{"compound": "non-crystalline SiO2 with 4.1 surface OH groups per square nanometer", "system": "reaction O-H* + GaMe3 → O-GaMe2* + CH4 (GaMe3 = trimethylgallium) at a full inhibitor layer of (dimethylamino)trimethylsilane (bound by SiMe3(NMe2) + H* → SiC3H9* + C2H7N; 2.8 per nm²), 1.45 nm² cell, gas at 10 Pa", "method": "transition-state theory on HSE06-D3(BJ)//r²SCAN+rVV10", "remark": "not checked against measurements; one patch of a glass that a learned potential made; the slab has a lower form; with estimated vibrations", "log10 of net reaction events per site per second at 150 °C, disregarding competing reactions": -17.0, "log10 of net reaction events per site per second at 250 °C, disregarding competing reactions": -14.3, "log10 of net reaction events per site per second at 350 °C, disregarding competing reactions": -12.5}
{"compound": "clean Cu(111) surface", "system": "reaction Ru(acac)2(CO)2 → Ru(acac)(CO)2* + acac* (Ru(acac)2(CO)2 = bis(acetylacetonato)dicarbonylruthenium), 1.48 nm² cell, gas at 10 Pa", "method": "transition-state theory on optB88-vdW//r²SCAN+rVV10", "remark": "r2SCAN+rVV10 missed its lab check on sticking probabilities; a higher saddle may lie on the way; the adsorbed molecule has a nearly broken bond; the product can fall back, so it assumes a further step that takes 1 s", "log10 of net reaction events per site per second at 150 °C, disregarding competing reactions": 2.5, "log10 of net reaction events per site per second at 250 °C, disregarding competing reactions": 0.7, "log10 of net reaction events per site per second at 350 °C, disregarding competing reactions": -1.7, "log10 of net reaction events per site per second at 450 °C, disregarding competing reactions": -3.4}
{"compound": "clean Ru(0001) surface", "system": "reaction [C3H4F3S]* + HfCl4 → Cl* + [C3H4F3S]HfCl3 at a full inhibitor layer of CF3C2H4SH (bound by CF3C2H4SH → C3H4SF3* + ½ H2; 5.7 per nm²), 1.57 nm² cell, gas at 10 Pa", "method": "transition-state theory on rev-vdW-DF2//r²SCAN+rVV10", "remark": "not checked against measurements; an inhibitor lifts off the surface, over an unknown barrier; from a constrained structure, not a true saddle; includes a rearrangement of the surface; the top may be a constrained point on the way into the layer; with estimated vibrations", "log10 of net reaction events per site per second at 150 °C, disregarding competing reactions": -28.6, "log10 of net reaction events per site per second at 250 °C, disregarding competing reactions": -23.2, "log10 of net reaction events per site per second at 350 °C, disregarding competing reactions": -19.5}
{"compound": "non-crystalline HfO2 with 6.7 surface OH groups per square nanometer", "system": "reaction O-H* + Hf(NMe2)4 → O-Hf(NMe2)3* + HNMe2 (Hf(NMe2)4 = tetrakis(dimethylamido)hafnium) at a full inhibitor layer of phenylphosphonic acid (bound by PhPO3H2 + OH* → PC6H5O3* + H* + H2O; 3.3 per nm²), 1.19 nm² cell, gas at 10 Pa", "method": "transition-state theory on HSE06-D3(BJ)//r²SCAN+rVV10", "remark": "not checked against measurements; a lower path may exist; a surface atom is drawn up, over an unknown barrier; one patch of a glass that a learned potential made; with estimated vibrations", "log10 of net reaction events per site per second at 150 °C, disregarding competing reactions": -26.3, "log10 of net reaction events per site per second at 250 °C, disregarding competing reactions": -22.3, "log10 of net reaction events per site per second at 350 °C, disregarding competing reactions": -19.5}